Computed values

La2NiGaO6 [C2/m] (collinear AFM, moments changing sign from one (001) plane to the next) was studied in r2SCAN, where its volume equals 11.6 Å^3/atom. Within r2SCAN, Mo3Fe [Pm-3n] is found to have a magnetic moment of 0.63 Bohr magnetons per atom. Zn3STe2 [P3m1] (-0.5% uniaxial deformation along [1-100]) was studied in HSE06, where its volume equals 25.8 Å^3/atom. Pd5SnAs2 [Immm] was studied in PBEsol, where its ΔH_f equals -0.40 eV/atom. Ca2LaInS4 [P2/m] (ε_biax = +1.2% in the (001) plane) was studied in PET-OMat-S (machine-learned potential), where its volume equals 26.1 Å^3/atom. ScCsSe2O8 [P-3m1] was studied in HSE06, where its computed bandgap energy equals 5.79 eV. Within r2SCAN+D3(BJ)-ATM, RbLiAg2Se2 [C2/m] is found to have a static dielectric constant of 8.6. Sr3Ga2Se6 [I4/mmm] was studied in PBEsol, where its computed bandgap energy equals 0.00 eV. Co2CrGaO6 [R3] (ε_biax = -0.8% in the (0001) plane) was studied in PBEsol, where its length of lattice vector a equals 4.818 angstrom, its c lattice constant equals 13.28 angstrom, its theoretical density equals 6.263 g/cm^3, its mean nearest-neighbour distance equals 1.898 angstrom, its shortest Cr–neighbor distance in the first coordination shell equals 1.918 angstrom and its maximum first-shell bond length around chromium equals 1.960 angstrom. Li8Pb [I4/mmm] was studied in vdW-DF-C09, where its ΔH_f equals -0.13 eV/atom. Within LDA, RuNi5 [Amm2] (+3.6% biaxial strain in the (010) plane) is found to have a magnetic moment of 0.55 Bohr magnetons per atom. C24H16S2 [P21/c] (0.5 GPa) was studied in rVV10, where its direction-averaged hole mass m_h (harmonic mean) equals 2.076 m0.